Calculated properties

We ran harmonic transition-state theory on r2SCAN+rVV10//rev-vdW-DF2 on the surface reaction cyclo[C(CH₃)(SiCl₂)CHCHCHCH]* → (MeCp)* + SiCl₂* over Si-terminated HfSi(210), axis setting b < c < a (remark: the same calculation in rev-vdW-DF2 missed its lab check on barriers) and found that its log10 of the forward rate constant in s⁻¹ (200 °C) is 8.2, its log10 of the forward rate constant in s⁻¹ (300 °C) is 9.3, its log10 of the forward rate constant in s⁻¹ (400 °C) is 10.1 and its log10 of the backward rate constant in s⁻¹ (300 °C, per site at unit coverages) is 3.9. When MoCo₂B₄ in Immm is calculated with DFT (PBEsol) (remark: not checked against measurements), the squared Drude plasma energy (along a) is 14.8 eV², the squared Drude plasma energy (along b) is 20.1 eV² and the squared Drude plasma energy (along c) is 10.9 eV². When an O atom (bonded to 3 In and 1 Ga at 1.87 to 2.43 Å) in amorphous indium gallium oxide with an atomic In:Ga ratio of 2:1 (quenched sample no. 3, free of defects) is calculated with LAK on r2SCAN geometries (remark: such values missed their lab check; a learned potential made the glass), the quadrupole coupling C_Q of ¹⁷O is 3.39 MHz. When an O atom (bonded to 3 Ga; to 2 Ga without the defect; 3.78 Å from the defect) at an O vacancy (charge +2; the missing O was bonded to 3 Ga; nearest metals Ga at 2.3 Å, Ga at 2.3 Å, Ga at 2.5 Å, Ga at 3.1 Å and Ga at 3.1 Å) in amorphous Ga₂O₃ (a-Ga₂O₃) is calculated with HSE06 on r2SCAN geometries (remark: such values missed their lab check; a learned potential made the glass), the quadrupole coupling C_Q of ¹⁷O is 5.25 MHz. When a free-standing (10-10) nanofilm (thickness 1.78 nm) of Ta₂N in P-3m1 (20 atomic layers, symmetric Ta termination, as-cut d_12 = 0.89 Å to the subsurface Ta layer, T = 300 K, I ∥ [0001]) is calculated with PBEsol on rescaled r2SCAN geometries (remark: not checked against measurements; functionals differ widely on its moments), the ballistic conductance per width (Fermi level shifted by -0.2 eV) is 14.9 G₀/nm, the ballistic conductance per width (Fermi level shifted by -0.1 eV) is 15.6 G₀/nm, the ballistic conductance per width (Fermi level shifted by +0.1 eV) is 15.8 G₀/nm and the ballistic conductance per width (Fermi level shifted by +0.2 eV) is 15.3 G₀/nm. We ran TASK on a Si vacancy near the interface of Al2O3 on Si(001) (8.6 Å into the Si from interface 1, the upper (001) face of Si against Al2O3, at a site bonded to 4 Si) (remark: one site in one model; a nearby site is lower; a lower state of another sort isn't counted; the defect moves or rebonds away from this site; the same calculation in HSE06 missed its lab check) and found that its effective correlation energy U (charge 0) is 0.63 eV and its effective correlation energy U (charge -1) is 0.40 eV. When a pair made of substitutional Zr on the In site and the F interstitial in bixbyite In₂O₃ (charge +1, spin 1/2, on the In site with 6 O at a mean 2.19 Å, about C1 symmetry, nucleus: In with 6 O at 2.11 to 2.24 Å, 4.62 Å from the atom with the most spin) is calculated with HSE06 hybrid DFT (remark: a lower, rearranged state exists), the quadrupole coupling eQVzz/h of ¹¹⁵In is 106 MHz, the field-gradient asymmetry η is 0.83, the net spin on the atom (in its Voronoi cell) is 0.000 electrons, the net s spin on the atom (in its PAW sphere) is -0.001 electrons and the net d spin on the atom (in its PAW sphere) is 0.001 electrons. When Ga on Hf's site next to Y on Zr's site in HfZrO4 in Pc (polar orthorhombic phase, Hf and Zr in alternate (001) planes, charge 0, atom: O with 1 O at 1.50 Å, 1 Ga at 1.94 Å and 1 Zr at 2.32 Å, 1.9 Å from the defect) is calculated with PBEsol ΔSCF on r2SCAN geometries (remark: such values missed their lab check; less sure, as charge may have moved towards the hole), the core-level O 1s binding-energy shift (relative to the same site in the perfect crystal) is 2.47 eV and the core-level O 1s binding-energy shift (relative to the mean over O's sites in the perfect crystal) is 2.25 eV. We ran rev-vdW-DF2 on the reaction Hf(N(CH3)2)3Cp(NH)* → Hf(N(CH3)2)2Cp(NH)* + N(CH3)2* on Hf/N-terminated HfN(100) (remark: this method puts whole depositions too far uphill) and found that its reaction energy (each species adsorbed separately) is -0.35 eV. We ran HSE06 hybrid DFT on Zn on In's site near the interface of amorphous HfO2 on amorphous In2O3 (3.1 Å into the amorphous In2O3 from interface 1) (remark: one site in one model; a metastable level; the glass itself may hold the carrier; includes a wider rearrangement of the stack; this method missed its lab check) and found that its transition level above valence band of amorphous In2O3 (0/-1) is 0.92 eV. We ran harmonic transition-state theory on RPBE//rev-vdW-DF2 on the reaction Ir(MeCp)(chd)* → Ir(cyclo[C(CH2)CHCHCHCH])(chd)* + H* on Ir(211) (chd: 1,3-cyclohexadiene) (remark: an adsorbate's ring lies on the surface, and has nearly left its metal) and found that its log10 of the forward rate constant in s⁻¹ (200 °C) is -1.2, its log10 of the forward rate constant in s⁻¹ (300 °C) is 1.3 and its log10 of the forward rate constant in s⁻¹ (400 °C) is 3.1. When the band of the rock of GeH3 bonded to Ge (mixed with the motion of the slab's own bonds; one mode per cell) at the reacting site after the step Ge2H6(g) → Ge2H5* + H* (at two bonded surface atoms (bare Si and bare Si)) on otherwise H-saturated Si(110) surface (computational cell 1.3 nm² in area) is calculated with r2SCAN+rVV10 (remark: the product may have lower forms), the share of the named motion in the band is 64 %. When S on O's site near the interface of amorphous HfO2 on monolayer MoS2 (1.4 Å into the amorphous HfO2 from interface 2, at a site bonded to 4 Hf) is calculated with r2SCAN+rVV10 (remark: one site in one model; includes a wider rearrangement of the stack; not converged with the cell's size; the same calculation in HSE06 missed its lab check), the effective correlation energy U (charge +1) is -0.77 eV. We ran r2SCAN meta-GGA on an O atom (bonded to 2 In and 2 Zn; 3.91 Å from the defect) at interstitial H (charge +1; as a hydroxyl; nearest metals In at 2.6 Å, In at 2.7 Å, In at 3.0 Å, In at 3.1 Å and In at 3.1 Å) in amorphous In-Zn oxide (In:Zn = 2:1) (remark: not checked against measurements; a learned potential made the glass; includes a lasting rearrangement of the glass; without the cell's charged background, about 0.2 eV higher per unit of positive charge; with the core hole its sign may differ) and found that its initial-state O 1s binding-energy shift (relative to its element's mean in the defect-free film) is -0.09 eV and its initial-state O 1s binding-energy shift (relative to the same atom without the defect) is -0.11 eV. When a surface Hf atom (bonded to 5 O and F, and to Cl of the adsorbate; 3.4 Å below the adsorbate-free surface's top heavy atom) beside intact adsorbed ZrCl4 on a-HfO₂ with F coverage of 6.7 nm⁻² (at a coverage of 0.84/nm²) is calculated with r2SCAN ΔSCF on r2SCAN+rVV10 geometries (remark: its lab check passed, but had no case like this; one small patch, and a learned potential made the glass; the surface is metastable, as it has a lower form; its calibration, in a metal, may not carry over; a bond of the surface opens; less sure for a transition metal in a compound), the core-level Hf 4f7/2 binding energy (from the vacuum level of the adsorbate-free surface, calibrated to one measured line) is 22.48 eV. We ran r2SCAN ΔSCF on an O atom (neighbours Zn at 1.86 Å (which has 4 O), In at 2.07 Å (5 O), In at 2.09 Å (5 O); 1.98 Å from the defect) at an O vacancy (charge +2; the missing O was bonded to 2 In, 1 Ga and 1 Zn; nearest metals In at 2.5 Å, Zn at 2.5 Å, In at 2.6 Å, Ga at 3.1 Å and Ga at 3.1 Å) in amorphous mixed oxide of indium, gallium and zinc in the atomic proportions 3:2:1 (remark: not checked against measurements; a learned potential made the glass; without the cell's charged background, about 0.2 eV higher per unit of positive charge) and found that its core-level O 1s binding-energy shift (relative to its element's mean in the defect-free film) is -0.27 eV. When F on O's site next to N on O's site in Si2N2O in Cmc21 (charge +1, spin 1/2, about Cs symmetry, nucleus: O with 2 Si at 1.62 to 1.63 Å, 5.18 Å from the atom with the most spin, mean of 2 alike) is calculated with r2SCAN on HSE06 geometries, the quadrupole coupling eQVzz/h of ¹⁷O is -4.99 MHz and the net spin on the atom (in its Voronoi cell) is 0.003 electrons. We ran DFT (PBEsol) on the band of the umbrella of CH3 bonded to Si (2 modes per cell) at the reacting site before the step O-H* + SiMe3(NMe2) → O-SiMe3* + HNMe2 on α-cristobalite SiO₂(101) with a trimethylsiloxy grafting density of 2.4 nm⁻² and 2.4 OH groups per nm² (computational cell 1.6 nm² in area) (remark: not checked against measurements; one of several forms of this termination; rough, from few k-points) and found that its infrared intensity (per cell, summed over both in-plane directions) is 110 km/mol. When INT3 of HF₂⁻ attack on the Si-Ge bond of the SiF₃-Ge(SiH₃)₃ cluster model of SiGe in aqueous solution (3 further explicit waters, etchant at 1 mol/L, associative path; at this point: with the bond broken and a new group on the center) is calculated with B3LYP-D4/C-PCM, the Si-Ge distance (bond to the leaving group) is 4.461 Å. We ran dielectric-dependent r2SCAN hybrid on r2SCAN geometries on Mn_Ga at the As-core Lomer edge dislocation in GaAs in F-43m (Burgers vector 1/2⟨110⟩, line along ⟨110⟩, glide plane (001), core structure: 5/7 ring, one defect per 16.0 Å of line) (remark: the same calculation in r2SCAN missed its lab check in Si; includes the potential of a charged line, which depends on the cell; the crystal between the cell's cores is strongly sheared) and found that its binding energy to the dislocation (positive if they attract, charge -1) is 1.12 eV. We ran transition-state theory on r2SCAN+rVV10 on Ni/W(110), single adatom at a close-packed step (remark: this method missed its lab check on barriers; the slab's magnetism may be an artefact) and found that its rate per path of descending the step by a hop (25 °C) is 0.0034 s⁻¹, its rate per path of descending the step by a hop (100 °C) is 3.0 s⁻¹, its rate per path of descending the step by a hop (250 °C) is 6900 s⁻¹ and its rate per path of descending the step by a hop (400 °C) is 500000 s⁻¹. We ran r2SCAN + one-dimensional multiphonon theory with HSE06 coupling on Al on Si's site next to a vacancy of N in β-Si3N4 in P63/m (on the N site with 3 Si neighbours at a mean 1.73 Å, net spin 0 μB at charge 0 and 1 μB at charge -1) (remark: other routes probably dominate; such values missed their lab check badly, and real capture can be far faster) and found that its direct multiphonon capture cross-section at 300 K (hole capture at charge -1) is 8.4e-21 cm². We ran r2SCAN+rVV10//rev-vdW-DF2 on the dissociation of adsorbed AlH(CH₃)₂ into adsorbed AlH(CH₃) and CH₃ on the Al/Rh-terminated RhAl(110) surface bearing 3.0 PF₃ per nm² (slab area 1.01 × 10⁻¹⁴ cm² per cell) (remark: the same calculation in rev-vdW-DF2 missed its lab check on clean surfaces' barriers; a bond is so stretched that an adsorbate may be little more than its pieces; the layer rearranges into a higher form than its reference, and a lower one may exist) and found that its reverse activation barrier from the separately adsorbed products is 0.67 eV. We ran r2SCAN+rVV10 on rev-vdW-DF2 geometries on an ordered monolayer of the alcohol C4H10O (R-OH → RO* + H*, R = butyl, H* on a surface anion) on clean monoclinic ZrO₂(-111) (surface density 4.51 molecules per nm², 2 in each cell) (remark: this kind of calculation missed its lab check; such changes were mostly too negative; protons moved, so the layer isn't quite the equation's product) and found that its change in work function on coating (the step in the vacuum level, with no band bending) is -1.43 eV.